Calculated properties

We ran LDA on r2SCAN+rVV10 geometries on an unsupported 6-cation-layer Hf0.5Zr0.5O2 (101) slab cleaved from the tetragonal P42/nmc phase (indexed on a 3.6 × 3.6 × 5.2 Å cell, Hf and Zr in alternate planes, bare, doped with 1 N for O and 1 F for O per 45 Å² cell, dopants in the second cation layer) (remark: the same calculation in r2SCAN+rVV10 missed its lab check; the doped film is only metastable; the doped film is only metastable with the dopants in the middle) and found that its dopant segregation energy with respect to the film centre (negative if favourable) is -0.143 eV per N.